compound  symmetry  system  functional  remark  result
K atom occupying an Ti site in amorphous Ti₄₂C₁₇N₄₁  -  mean over sites  RPBE on r²SCAN geometries  not checked against measurements; a learned potential made the glass  ΔE_sub, reference: bulk K, bulk Ti 5.29 eV
cubic boron nitride (BN)  F4̄3m  As substituting for B at the (111) coherent twin boundary, ortho-twin, in the 0 charge state  r2SCAN  not checked against measurements  segregation energy at the site closest to the fault plane (negative = bound) -0.019 eV; segregation energy at the lowest-energy site near the fault (negative = bound) -0.081 eV; change in fault energy per 1% of sites, estimated for a dilute random solid solution 5.4 mJ/m²
amorphous oxide with a metal composition of In:Ga:Zn = 1:2:1  -  O atom (bonded to 2 Ga and 1 Zn; 2.58 Å from the defect) at interstitial H (charge +1; as a hydroxyl; nearest metals Zn at 2.5 Å, Zn at 2.5 Å, Zn at 2.5 Å, Ga at 3.2 Å and Ga at 3.2 Å)  r2SCAN  such values missed their lab check; a learned potential made the glass  nuclear quadrupole coupling constant C_Q of ¹⁷O 4.97 MHz; EFG asymmetry parameter η 0.72
dipolar dissociation (DD) channel e⁻ + WF₅Cl → Cl⁻ + [WF₅]⁺ + e⁻ (gas phase)  -  -  PBE0-D3(BJ)//ωB97X-D3(BJ)  not checked against measurements  thermochemical threshold at 0 K 8.77 eV
methylated amorphous SiO2 (a model of SiOCH), with 2.8 Si-CH3 and 1.4 OH per nm², carrying the product of O-H* + Ru(PhEt)(Et-chd) → O-Ru(PhEt)(Et-chd·H)*  -  reaction Ru(PhEt)(Et-chd·H)* + H2 → RuH(PhEt)(Et-chd·H)* + H* (with that H on an atom that held the fragment), lateral cell area 1.45 nm², under 10 Pa of gas  transition-state theory on ωB97M-V//r²SCAN+rVV10  not checked against measurements; a by-product's leaving isn't counted; a lower path may exist; a product has no bond to the surface, and might desorb; one patch of a glass that a learned potential made; other bonds change too; the product can fall back, so it assumes a further step that takes 1 s; the slab may have a lower form  lg(r_net / s⁻¹) per site, competing pathways excluded, T = 150 °C -10.8; lg(r_net / s⁻¹) per site, competing pathways excluded, T = 250 °C -8.2; lg(r_net / s⁻¹) per site, competing pathways excluded, T = 350 °C -6.6; lg(r_net / s⁻¹) per site, competing pathways excluded, T = 450 °C -6.8
Mo(110) (clean surface)  -  reaction Ru(EtCp)2 → Ru(EtCp)* + EtCp* (Ru(EtCp)2 = bis(ethylcyclopentadienyl)ruthenium) at a full inhibitor layer of butanal (bound by butanal → C4H7O* + ½ H2; 5.9 per nm²), lateral cell area 1.54 nm², under 10 Pa of gas  transition-state theory on optB88-vdW//r²SCAN+rVV10  not checked against measurements; a structure isn't fully relaxed; from a constrained structure, not a true saddle; its electronic state is in doubt; with estimated vibrations  log10 of the rate constant from the adsorbed state in s⁻¹ at 250 °C -66.5
fluorinated wurtzite ZnO(10-10), with 11.9 F per nm²  -  ligand transfer F* + GaCl3 → Cl* + GaFCl2, which hands Cl to a top Zn atom (originally bonded to 4 F and 1 O), 1.34 nm² cell  transition-state theory on r²SCAN+rVV10  this method missed its lab check on barriers; a higher saddle may lie on the way; a lower path may exist; a surface atom is also pulled from its site; the barrier may be largely the molecule's release from another site; the products lie above the transition state; the surface is metastable, as it has a lower form  log10 of the rate constant (s⁻¹) from the adsorbed state at 150 °C 3.4; log10 of the rate constant (s⁻¹) from the adsorbed state at 250 °C 5.4; log10 of the rate constant (s⁻¹) from the adsorbed state at 350 °C 6.7
MoBr₂(CO)⁺ → CO⁺ + MoBr₂ (gas phase)  -  -  ωB97M-V//ωB97X-D3(BJ)  not checked against measurements  0 K dissociation energy 7.12 eV